{"formula": "gaseous GeOI2", "case": "name: diiodooxogermanium", "xc": "PBE0-D3(BJ)//ωB97X-D3(BJ)", "remark": "not checked against measurements", "adiabatic ionization energy [eV]": 9.38, "adiabatic electron affinity [eV]": 2.75}
{"formula": "the reaction Al(CH3)2Cl2* → Al(CH3)Cl2* + CH3* on Al-terminated Al3Ta(110)", "xc": "harmonic transition-state theory on r²SCAN+rVV10//rev-vdW-DF2", "remark": "the same calculation in rev-vdW-DF2 missed its lab check on barriers; a lower path, on which other bonds change too, may exist", "log10 of the forward rate constant in s⁻¹ (200 °C)": 0.9, "log10 of the forward rate constant in s⁻¹ (300 °C)": 3.1, "log10 of the forward rate constant in s⁻¹ (400 °C)": 4.6, "log10 of the backward rate constant in s⁻¹ (300 °C, per site at unit coverages)": -1.6}